Simulation summary

AuAlTe2 (space group I-42d) | HSEsol | calculated E_g^dir: 1.042 eV